According to r²SCAN, the Σ51 (551)[1-10] symmetric tilt grain boundary in rock-salt TiN has a radius of the largest interstitial hole, to the nearest nucleus of 1.97 Å.
At the CCSD(T)//ωB97X-D3(BJ) level, the gas-phase dissociation SiH2(OMe) → SiH(OMe) + H (remark: not checked against measurements) shows a bond dissociation energy at 0 K of 2.29 eV.
According to optB88-vdW//r2SCAN+rVV10, the reaction Mo(CO)6 → Mo(CO)5* + CO* on bare copper(111) (0.88 nm² cell) (remark: not checked against measurements) has a reaction energy (from the separated reactants to the adsorbed products) of -1.16 eV.
According to r2SCAN on r2SCAN+rVV10 geometries, a surface Al atom (bonded to 3 N, and to N of the adsorbate; level with the adsorbate-free surface's top heavy atom; one of 2 alike) beside reacted SiH(NMe2)3 (split into C4H13N2Si (on Al and N) and C2H6N (on Al)) on clean (10-10) surface of AlN (coverage 1.08 per nm²) (remark: other products may be lower) has a Bader charge of Al (ground state) of 2.39 e, a Bader charge of Al (with the core hole, counting its charge) of 2.68 e and a range of the initial-state Al 2p3/2 shifts over the like atoms (highest less lowest) of 0.28 eV.
According to G₀W₀@r2SCAN + r2SCAN relaxation energies, Cu on Y's site in cubic Y2O3 (Ia-3) (on the 8a site with 6 O neighbours at a mean 2.28 Å) (remark: less sure for a partly filled d or f shell; the carriers may be the host's own; a charge may not be stable; the host's gap may be too narrow; a doubtful quasiparticle; not converged with the cell's size; not checked against measurements) has a transition level above valence band (+2/+1) of 0.59 eV.
According to r²SCAN, a sulfur-for-oxygen substitution in HZO (Pc, no. 7) (polar orthorhombic phase, Hf and Zr in alternate (001) planes, charge +2, on the O site with 2 Hf at 2.04 to 2.13 Å and 1 Zr at 2.17 Å) (remark: such values missed their lab check) has an initial-state O 1s binding-energy shift from the perfect crystal (one atom 3.1 Å from the defect's centre, the higher in value of 2 sorts there) of 0.27 eV, an initial-state O 1s binding-energy shift from the perfect crystal (one atom 3.3 Å from the defect's centre, the lower in value of 2 sorts there) of 0.41 eV, an initial-state O 1s binding-energy shift from the perfect crystal (one atom 3.3 Å from the defect's centre, the higher in value of 2 sorts there) of 0.51 eV, an initial-state O 1s binding-energy shift from the perfect crystal (one atom 4.0 Å from the defect's centre) of 0.44 eV, an initial-state O 1s binding-energy shift from the perfect crystal (one atom 4.1 Å from the defect's centre) of 0.46 eV and an initial-state O 1s binding-energy shift from the perfect crystal (one atom 4.3 Å from the defect's centre) of 0.52 eV.
At the harmonic transition-state theory on r2SCAN+rVV10//rev-vdW-DF2 level, HCO_ad → CO_ad + H_ad on PtSi (011) (Si-terminated, axes b < a < c) (remark: the same calculation in rev-vdW-DF2 missed its lab check on barriers) shows a log10 of the forward rate constant in s⁻¹ (200 °C) of 6.8, a log10 of the forward rate constant in s⁻¹ (300 °C) of 8.2, a log10 of the forward rate constant in s⁻¹ (400 °C) of 9.2 and a log10 of the backward rate constant in s⁻¹ (300 °C, per site at unit coverages) of 5.5.
At the binary-encounter-Bethe (BEB) theory on Hartree-Fock orbitals with an ωB97M-V threshold level, gaseous Nb(NH2)2 (name: diamidoniobium) (remark: not checked against measurements; Hartree-Fock's electronic state may differ from DFT's) shows an electron-impact ionization rate coefficient (Maxwellian electrons, kT = 2 eV) of 1.1e-15 m³/s, an electron-impact ionization rate coefficient (Maxwellian electrons, kT = 3 eV) of 5.6e-15 m³/s, an electron-impact ionization rate coefficient (Maxwellian electrons, kT = 5 eV) of 2.5e-14 m³/s and an electron-impact ionization rate coefficient (Maxwellian electrons, kT = 10 eV) of 9.6e-14 m³/s.
At the transition-state theory on RPBE with r2SCAN+rVV10's prefactor level, a single Mn adatom on Ru(0001) (remark: the same calculation in r2SCAN+rVV10 missed its lab check on barriers) shows a rate per path of hopping in the easiest direction (25 °C) of 4.9e+09 s⁻¹, a rate per path of hopping in the easiest direction (100 °C) of 1.7e+10 s⁻¹ and a rate per path of hopping in the easiest direction (250 °C) of 6.8e+10 s⁻¹.
According to HISS, substitutional F at the O site in low-density amorphous InGaZnO4 (ρ = 5.24 g/cm³) (at an O site originally bonded to Ga at 1.86 Å, Ga at 1.90 Å, Zn at 2.03 Å, Zn at 2.27 Å, Fermi level at the conduction band minimum, against ½F2 and ½O2) (remark: a learned potential made the glass; not checked against measurements; one site in one model; the ion has left its site, so it's more like an interstitial near a neutral vacancy) has a formation energy (charge -1) of 0.48 eV.
According to r²SCAN, an O atom (bonded to 1 Ga and 3 Zn; 3.03 Å from the defect) at interstitial H (charge +1; as a hydroxyl; nearest metals Zn at 2.4 Å, Ga at 2.5 Å, Zn at 2.7 Å, Zn at 2.7 Å and Zn at 2.7 Å) in a-In–Ga–Zn–O with cation ratio In:Ga:Zn = 1:1:4 (remark: such values missed their lab check; a learned potential made the glass; includes a lasting rearrangement of the glass) has a quadrupole coupling C_Q of ¹⁷O of -2.46 MHz and a field-gradient asymmetry η of 0.66.
According to PBE0-D3(BJ)//ωB97X-D3(BJ), gaseous IrBr(CO)2 (name: bromodicarbonyliridium) (remark: not checked against measurements) has a vertical ionization energy of 9.41 eV, an adiabatic ionization energy of 9.24 eV, a vertical electron affinity of 1.68 eV, an adiabatic electron affinity of 2.14 eV and an anion vertical detachment energy of 2.66 eV.
At the r2SCAN+rVV10 level, ZnO in the flat-layer P6_3/mmc-type hexagonal structure (planarity imposed), 8.33% of cation sites occupied by Cd (stress-free, one quasi-random Zn44Cd4O48 cell) (remark: not checked against measurements) shows an energy relative to the wurtzite phase of 103.7 meV per formula unit.
At the optB86b-vdW level, a bilayer of α-In2Se3 (fourfold side up) on α-In2Se3 (fourfold side down) midway between AbBcA BaCcB and AbBcA CbAaC stacking (under a vertical pressure of 0.5 GPa, sites lettered from the bottom, anions in capitals) (remark: not checked against measurements; a layer's own planes slip at some shifts, so it may keep its form only by symmetry; sensitive to the choice of valence shells) shows an energy (enthalpy) relative to AbBcA BaCcB stacking of 30.17 meV per unit cell and an interlayer spacing between the facing atomic planes of 2.972 Å.
At the ωB97M-V//r2SCAN+rVV10 level, the reaction O-[C2H6ClSi]* + HfCl4 → O-HfCl3* + [C2H6ClSi]Cl at a full inhibitor layer of dichlorodimethylsilane (bound by SiMe2Cl2 + H* → SiC2H6Cl* + HCl; 2.8 per nm²) on amorphous SiO2 with 4.1 OH per nm² (1.45 nm² cell) (remark: not checked against measurements; one patch of a glass that a learned potential made; the slab has a lower form) shows a transition-state energy (relative to the separated reactants) of 1.24 eV, an activation barrier (from the adsorbed state) of 1.82 eV, a reaction energy (from the separated reactants to the adsorbed products) of -0.02 eV and a reaction energy (from the separated reactants to the separated products) of 0.45 eV.
According to r²SCAN, silicon (space group Fd-3m) with a substitutional indium concentration of 1.5×10²¹ atoms/cm³ (3.12 at.%) (periodic array of neutral dopants, at the undoped r2SCAN lattice, no spin-orbit coupling) (remark: the same calculation in HSE06 missed its lab check) has a computed change in the band gap (undoped host with as many holes in jellium) of 0.032 eV, an optical effective mass (undoped host with as many holes in jellium) of 0.396 m_e and a unscreened plasma energy (undoped host with as many holes in jellium) of 2.32 eV.